Calculated properties

At the transition-state theory on optB88-vdW//r2SCAN+rVV10 level, the reaction MoO2Cl2 → MoO2Cl* + Cl* at a full inhibitor layer of ethanol (bound by EtOH → C2H5O* + ½ H2; 5.9 per nm²) on bare Mo(110) (1.54 nm² cell, gas at 10 Pa) (remark: not checked against measurements; from a constrained structure, not a true saddle; the inhibitors move aside, over an unknown barrier; the top may be a constrained point on the way into the layer; with estimated vibrations) shows a base-10 logarithm of the reverse rate coefficient in s⁻¹ at 400 °C of 0.4 and a log10 of the probability of reaction per gas-surface collision at 400 °C of -0.3.

According to transition-state theory on optB88-vdW//r2SCAN+rVV10, the reaction APTES → Si(OEt)2(C3H8N)* + OEt* (APTES = (3-aminopropyl)triethoxysilane) on W (110), bare (cell footprint 1.13 nm², gas pressure set to 10 Pa) (remark: r2SCAN+rVV10 missed its lab check on sticking probabilities) has a base-10 logarithm of the reverse rate coefficient in s⁻¹ at 250 °C of 2.6 and a log10 of the probability of reaction per gas-surface collision at 250 °C of 0.0.

At the transition-state theory on rev-vdW-DF2//r2SCAN+rVV10 level, the reaction [C5H7O2]* + Mo(C6H6)2 → [C5H7O2]Mo(C6H6)* + C6H6 at a full inhibitor layer of acetylacetone (enol) (bound by Hacac → C5H7O2* + ½ H2; 3.4 per nm²) on bare TiN(100) (1.78 nm² cell, gas at 10 Pa) (remark: not checked against measurements; a higher saddle may lie on the way; a spectator ligand has slipped on or left its metal; an unconfirmed saddle; with estimated vibrations) shows a base-10 logarithm of the reverse rate coefficient in s⁻¹ at 250 °C of -12.3.

According to transition-state theory on r2SCAN+rVV10, the reaction SiMe3(NMe2) → C5H14NSi* + H* (by C-H scission; SiMe3(NMe2) = (dimethylamino)trimethylsilane) on pristine C54-TiSi2(001) (cell footprint 1.57 nm², gas pressure set to 10 Pa) (remark: this method missed its lab check on sticking probabilities; other bonds change too; the slab has a lower form) has a base-10 logarithm of the reverse rate coefficient in s⁻¹ at 250 °C of 11.4.

According to transition-state theory on HSE06-D3(BJ)//r2SCAN+rVV10, the reaction [CH3O3S]* + MoCl5 → Cl* + [CH3O3S]MoCl4 at a full inhibitor layer of methanesulfonic acid (bound by MeSO3H + OH* → CH3SO3* + H2O; 3.6 per nm²) on amorphous Al2O3 with 7.2 OH per 100 Å² of surface (cell footprint 1.11 nm², gas pressure set to 10 Pa) (remark: not checked against measurements; from a constrained structure, not a true saddle; in the adsorbed product the ligand only bridges to the surface; one patch of a glass that a learned potential made; the slab has a lower form; the true top may be higher; with estimated vibrations) has a base-10 logarithm of the reverse rate coefficient in s⁻¹ at 400 °C of 6.0.

At the transition-state theory on optB88-vdW//r2SCAN+rVV10 level, the reaction HfCp(NMe2)3 → C11H22HfN3* + H* (by C-H scission; HfCp(NMe2)3 = (cyclopentadienyl)tris(dimethylamido)hafnium) at a full inhibitor layer of butanethiol (bound by BuSH → C4H9S* + ½ H2; 5.7 per nm²), less one molecule per cell, on Ru (0001), bare (cell footprint 1.57 nm², gas pressure set to 10 Pa) (remark: not checked against measurements; a higher saddle may lie on the way; a product has no bond to the surface, and might desorb; an unconfirmed saddle; with estimated vibrations) shows a base-10 logarithm of the reverse rate coefficient in s⁻¹ at 250 °C of 0.7.

At the transition-state theory on optB88-vdW//r2SCAN+rVV10 level, the reaction [C2H3O2]* + Hf(MeCp)2Me2 → Me* + [C2H3O2]Hf(MeCp)2Me* (Hf(MeCp)2Me2 = dimethylbis(methylcyclopentadienyl)hafnium) at a full inhibitor layer of acetic acid (bound by AcOH + OH* → C2H3O2* + H2O; 6.7 per nm²) on amorphous HfO2 with 6.7 OH per 100 Å² of surface (cell footprint 1.19 nm², gas pressure set to 10 Pa) (remark: not checked against measurements; from a constrained structure, not a true saddle; one patch of a glass that a learned potential made; other bonds change too; with estimated vibrations) shows a base-10 logarithm of the reverse rate coefficient in s⁻¹ at 250 °C of 9.2.

At the transition-state theory on HSE06-D3(BJ)//r2SCAN+rVV10 level, the reaction N-H* + MoCl5 → N-MoCl4* + HCl at a full inhibitor layer of benzoic acid (bound by PhCOOH + NH2* → C7H5O2* + NH3; 4.3 per nm²) on non-crystalline Si3N4 with 4.3 surface NH2 and 4.3 surface NH per square nanometer (cell footprint 1.16 nm², gas pressure set to 10 Pa) (remark: not checked against measurements; a higher saddle may lie on the way; an unconfirmed saddle; its edge-sharing tetrahedra may be unusually reactive; one patch of a glass that a learned potential made; the by-product is still bonded; the slab has a lower form; with estimated vibrations) shows a base-10 logarithm of the reverse rate coefficient in s⁻¹ at 400 °C of 10.5.